{"formula": "one Ru adatom on Ru(0001) with substitutional Zn at x = 0.25 in the first atomic layer", "xc": "PBEsol", "remark": "the added element's arrangement is assumed", "nearest Ru neighbor distance in the transition-state geometry of the most favorable hop [Å]": 2.19, "elevation above the unadsorbed surface's outermost atom at the activated state of the easiest hop [Å]": 1.51, "Bader charge at the transition state for the most favourable hop [e]": -0.09, "absolute Hirshfeld spin moment of the adatom at the saddle point of the easiest hop [μB]": 0.00}